Computed values

With PBEsol, we obtain for an iridium atom occupying a tantalum lattice site in B-tantalum(V) oxide (doped with 12.5% iridium) a total magnetic moment per cell of 2 μB and a maximum atom-resolved spin moment of 0.804 μB.
Calculations on a rhodium atom occupying a germanium lattice site in lithium niobate-type zinc metagermanate (doped with 25% rhodium) with PBEsol yield a total magnetic moment per cell of 1 μB and a maximum atom-resolved spin moment of 0.469 μB.
Calculations on a bromine atom occupying a sulfur lattice site (site 1 of 4) in orthorhombic ZrTeS₄ (Pmn2₁) (substitution level 1/16) with LDA (remark: doubtful) yield a total magnetic moment per cell of 0.108 μB and a maximum atom-resolved spin moment of 0.021 μB.
Calculations on Sr substituting for Na (site 1 of 3) in Na2UF6 (P-3) (1 in 8) with r²SCAN yield a total magnetic moment per cell of 9 μB and a maximum atom-resolved spin moment of 1.950 μB.
Calculations on a bromine atom occupying a sulfur lattice site (3-fold site) in monoclinic Ag₂Cr₂SiS₆ (C2/m) (substitution level 1/18) with WC (remark: not the ground state) yield a total magnetic moment per cell of 17 μB and a maximum atom-resolved spin moment of 2.727 μB.
With AM05, we obtain for an antimony atom occupying a selenium lattice site (3-fold site) in monoclinic Cs₂BaCd₂Se₄ (C2/m) (substitution level 1/12) a total magnetic moment per cell of 0.999 μB and a maximum atom-resolved spin moment of 0.240 μB.
Calculations on Cs substituting for Ba (site 3 of 3) in Ba4Nb2O9 (P63/m) (1 in 8) with r2SCAN+rVV10 yield a total magnetic moment per cell of 1 μB and a maximum atom-resolved spin moment of 0.280 μB.
With optB88-vdW, we obtain for a neutral cesium vacancy in cubic cesium hexachlorozirconate (Fm-3m) (supercell of 36 atoms) (remark: doubtful: the moment doesn't fit the electron count, so bands are partly filled on this k-mesh) a total magnetic moment per cell of 0.529 μB and a maximum atom-resolved spin moment of 0.024 μB.